[rev-vdW-DF2] Al(N(CH3)2)(CH3O)/Al3Ta(110) (Al-terminated): shortest Al–Ta bond length between adsorbate and surface = 2.61 angstrom, nearest-neighbour distance from adsorbate Al to surface Al = 2.66 angstrom, shortest N–Al bond length between adsorbate and surface = 2.14 angstrom, shortest O–Al bond length between adsorbate and surface = 2.02 angstrom, adsorbate Al–N bond length = 1.94 angstrom, adsorbate C–N bond length = 1.48 angstrom